With DFT (r2SCAN), we obtain for Nb6GaSn [Pm-3, no. 200] an E_form of -0.2 eV/atom. With DFT (r2SCAN), we obtain for Ba3MgGa3 [P63/mmc, no. 194] an atomic volume of 34 Å³ per atom. With DFT (r2SCAN), we obtain for Lu2OsAg [Fm-3m, no. 225] an ε_2^inter(0.5 eV) of 2.1, an ε_2^inter(0.75 eV) of 5.8, an ε_2^inter(1 eV) of 22, an ε_2^inter(1.25 eV) of 44, an ε_2^inter(1.5 eV) of 27 and an ε_2^inter(2 eV) of 12. With DFT (r2SCAN), we obtain for Eu2AmTaO6 [P21/c, no. 14] an E_form of -3.3 eV/atom. With r²SCAN+rVV10, we obtain for Tl2CeGeS4 [P2/m, no. 10] an electron effective mass m* of 16.00 m₀. With r²SCAN+rVV10, we obtain for Tl2AuAsSe4 [C2] an As 4s-band center vs. VBM (occupied states) of -12.45 eV, a n(As 4p) per atom summed over filled states of 2.9, a n(Se 4p) per atom summed over filled states of 4.4 and a Se 4p-band center vs. VBM (occupied states) of -2.64 eV. With DFT (r2SCAN), we obtain for Sc4Ti2C3S3 [C2/c, no. 15] a mean Bader charge on scandium atoms of 1.73 e, a mean Bader charge on titanium atoms of 1.72 e, a mean Bader charge on carbon atoms of -2.09 e and a mean Bader charge on sulfur atoms of -1.36 e. With DFT (r2SCAN), we obtain for Ca2Mg3Au2Ga [Cm] a bulk modulus B of 50 GPa. With DFT (r2SCAN), we obtain for KNa2AgO2 [Pnnm, no. 58] a distance to the convex hull of 8 meV/atom, a cohesive energy E_c of 3.05 eV/atom and a mass density of 3.47 g/cm3. Calculations on Mg3Ni2In4 [C2/m, no. 12] with DFT (r2SCAN) yield an ω_p of 5.30 eV, an rms band velocity at the Fermi level of 7.36 ×10⁵ m/s, a ρ_0λ product of 13.6 ×10⁻¹⁶ Ω m², a lowest plasma frequency ω_p of 4.85 eV, a maximum Drude plasma frequency of 5.58 eV and an electrical resistivity times electron mean free path (ρ·λ) for transport along the best axis of 12.2 ×10⁻¹⁶ Ω m². With DFT (r2SCAN), we obtain for Hf5Ru4Pd [P4/mmm, no. 123] a mean Bader charge on hafnium atoms of 1.57 e, a mean Bader charge on ruthenium atoms of -1.61 e and a mean Bader charge on palladium atoms of -1.41 e. Calculations on RuRhPt6 [P4/mmm, no. 123] with DFT (r2SCAN) yield an absolute local spin moment on Ru including SOC of 1.60 Bohr magnetons. Calculations on Rb2KHfOF5 [I4mm, no. 107] with hybrid DFT (HSE06) yield a calculated minimum direct band gap of 6.03 eV, a calculated E_gap with SO coupling of 6.01 eV and a calculated minimum direct band gap with spin-orbit coupling of 6.01 eV. Calculations on Na2BaSrBr6 [R3, no. 146] with r²SCAN+rVV10 yield a distance to the convex hull of 64 meV/atom, a cohesive energy E_c of 3.69 eV/atom and a mass density of 3.69 g/cm3. Calculations on Hf4TaC5 [R-3m, no. 166] with DFT (r2SCAN) yield a mean Bader charge on hafnium atoms of 2.06 e, a mean Bader charge on tantalum atoms of 2.05 e and a mean Bader charge on carbon atoms of -2.06 e. Calculations on Tl3Mn2ScTe6 [C2/m, no. 12] with r²SCAN+rVV10 yield a Fermi-level DOS including spin-orbit effects of 0.39 per eV per atom. With DFT (r2SCAN), we obtain for LiBiAs2O7 [C2, no. 5] a n(As 4p) per atom summed over filled states of 1.2, an As 4p-band center vs. VBM (occupied states) of -5.22 eV, a n(O 2p) per atom summed over filled states of 5.0 and an O 2p-band center vs. VBM (occupied states) of -2.92 eV. Calculations on CaAgP3O9 [P-1, no. 2] with DFT (r2SCAN) yield a C45 of 4.3 GPa, a C46 of 2.8 GPa and a C56 of 2.1 GPa. With DFT (r2SCAN), we obtain for HoCo4B4 [P42/nmc, no. 137] a magnitude of e²qQ/h at the B site of 0.534 MHz and a highest B NQR frequency of 0.276 MHz. With DFT (r2SCAN), we obtain for BaPd2Zn [R-3m, no. 166] a n(Ba 5p) per atom summed over filled states of 6.0, a barycentre of the filled part of the Ba 5p band referenced to the Fermi energy of -13.73 eV, a n(Pd 4d) per atom summed over filled states of 9.6, a barycentre of the filled part of the Pd 4d band referenced to the Fermi energy of -2.75 eV, a n(Zn 3d) per atom summed over filled states of 10 and a barycentre of the filled part of the Zn 3d band referenced to the Fermi energy of -7.14 eV. Calculations on Cs2Li2PuO6 [R-3m, no. 166] with r²SCAN shifted to the HSE06 gap yield a n(E ⊥ c) at 589 nm of 2.02 and a refractive index for 589 nm light polarised parallel to the c-axis of 2.03. Calculations on Ca2BiSb [R3m, no. 160] with r²SCAN+rVV10 yield an atomic volume of 33 Å³ per atom. Calculations on Y2Pt5Ga [I4mm] with DFT (r2SCAN) yield a n(Y 4d) per atom summed over filled states of 2.1, a barycentre of the filled part of the Y 4d band referenced to the Fermi energy of -3.71 eV, a n(Pt 5d) per atom summed over filled states of 9.0, a barycentre of the filled part of the Pt 5d band referenced to the Fermi energy of -3.51 eV, a n(Ga 4s) per atom summed over filled states of 1.3 and a barycentre of the filled part of the Ga 4s band referenced to the Fermi energy of -6.83 eV. Calculations on Ba4MgZn [P4/mmm] with DFT (r2SCAN) yield a Mg local moment of -0.07 Bohr magnetons.